Simulation summary

rhombohedral NbKO$_{3}$, point defect $\mathrm{Mn_{Nb}}$, on 1 of 7 sublattice sites by WC (remark: doubtful: it includes the strain energy of another functional's geometry) -> substitution energy 6.34 eV
hexagonal NiFeGe(11$\bar{2}$0) surface [P6$_{3}$/mmc, No. 194], 8.0 Å slab by PBEsol (remark: not the ground state) -> total magnetic moment per atom 0.85 μB per atom